DFT results

crystal & space group & case & theory & result \\
\hline
ZrSi$_3$O$_8$ & No. 65 & - & r2SCAN+D3(BJ)-ATM & volume 9.0 Å³ per atom \\
NbTaGe$_2$ & No. 123 & - & LDA & elastic Debye temperature 328.6 K \\
BAlAsBi & No. 160 & - & PBE+D3(BJ) & calculated smallest direct gap 0.329 eV \\
cubic antiperovskite Na$_3$OI & - & -1.2% (001) biaxial strain & RPBE & energy relative to the unstrained cell 1.116 meV/atom; mean in-plane stress, positive in tension -0.644 GPa \\